r2SCAN+rVV10 predicts that silicon aluminum oxide glass (Si<sub>0.87</sub>Al<sub>0.13</sub>O<sub>1.935</sub>) (remark: a learned potential made the glass) has a density of 2.290 g/cm³, a Young's modulus of 73.540 GPa, a mean coordination of the cations of 4.020, a mean bond length of 1.635 Å and a formation energy of -2.977 eV/atom.
r2SCAN predicts that non-crystalline Cu-Nb (28 at.% Nb, balance Cu) (remark: a learned potential made the glass) has a density of 8.754 g/cm³, a mean coordination of 12.287, a mean bond length of 2.673 Å and a formation energy of 0.139 eV/atom.
r2SCAN predicts that amorphous Co57Ni27Y16 (remark: a learned potential made the glass) has a density of 7.75 g/cm³.
r2SCAN+rVV10 predicts that zinc gallium oxide glass (Ga/(Zn+Ga) = 0.46) (remark: a learned potential made the glass) has a density of 5.30 g/cm³.
r2SCAN+rVV10 predicts that amorphous Hf51Zr24Si14Ta11 oxide (remark: a learned potential made the glass) has a density of 7.308 g/cm³, a Young's modulus of 126.957 GPa, a mean coordination of the cations of 6.050, a mean bond length of 2.055 Å and a formation energy of -3.511 eV/atom.
r2SCAN+rVV10 gives aluminum silicon magnesium oxide glass (Si/(Al+Si+Mg) = 0.25, Mg/(Al+Si+Mg) = 0.18) (remark: a learned potential made the glass) a density of 2.93 g/cm³.
r2SCAN+rVV10 predicts that Se-Sb glass (6 at.% Sb, balance Se) (remark: a learned potential made the glass) has a density of 4.380 g/cm³, a Young's modulus of 13.672 GPa, a mean coordination of 2.080, a mean bond length of 2.411 Å and a formation energy of 0.062 eV/atom.
r2SCAN predicts that non-crystalline Fe-Co-Cr-Nb (27 at.% Co, 27 at.% Cr and 16 at.% Nb, balance Fe) (remark: a learned potential made the glass; some cells are partly ordered) has a density of 7.85 g/cm³.